DFT results

According to GGA-PBEsol, tetragonal (P42/nmc) Hf0.5Zr0.5O2 with Al on 12.5% of the cation sites and W on 6.25% of the cation sites (stress-free, one quasi-random Hf13Zr13Al4W2O64 cell) (remark: the same calculation in r2SCAN+rVV10 missed its lab check; the tetragonal cell is distorted, and is tetragonal only on average) has an energy difference from the polar Pca2_1 phase, E − E(Pca2_1) of -45.2 meV per formula unit.

At the PBEsol on rescaled r²SCAN geometries level, hafnium mononitride [Fm-3m] (remark: not checked against measurements) shows an area-normalized bulk ballistic conductance G_bal/A along [111] at 300 K of 1.20 ×10¹⁵ S/m².

According to r²SCAN, a Ga atom (bonded to 4 O; 3.68 Å from the defect) at interstitial H (charge -1; as H on metal; nearest metals In at 1.8 Å, In at 1.9 Å, Zn at 2.7 Å, Zn at 3.0 Å and In at 3.2 Å) in a-In–Ga–Zn–O with cation ratio In:Ga:Zn = 2:1:1 (remark: such values missed their lab check; a learned potential made the glass; usually not the lowest form at this charge; the sign means little, as η is near 1) has a C_Q(⁷¹Ga) of -13.0 MHz and an EFG asymmetry parameter η of 0.99.

According to r²SCAN, an O atom (bonded to 2 Ga and 1 Zn; 3.22 Å from the defect) at an O vacancy (charge 0; the missing O was bonded to 1 Ga and 2 Zn; nearest metals Zn at 1.3 Å, Ga at 1.6 Å, Zn at 2.2 Å, Zn at 3.4 Å and Ga at 3.4 Å) in amorphous Ga-Zn oxide (Ga:Zn = 1:2) (remark: such values missed their lab check; a learned potential made the glass) has a ¹⁷O QCC (C_Q) of 4.83 MHz and an EFG asymmetry parameter η of 0.32.